Computed values

trigonal Hf1 S3 Se5 Sn3 (space group P3m1, No. 156) (uniaxial [11-20] strain of +1.5%) was studied in SevenNet-0+D3(BJ) (machine-learned potential), where its lowest optical phonon frequency at Γ (imaginary shown as negative) equals 12.37 cm^-1.
Within DFT (LDA), orthorhombic Ag1 C1 N1 O1 (space group Cmcm, No. 63) (under biaxial strain of +1% in the (100) plane) (remark: doubtful: it relaxed to a cell whose proportions differ from the given one's by over 8%) is found to have a lowest optical phonon frequency at Γ (imaginary shown as negative) of 20.17 cm^-1.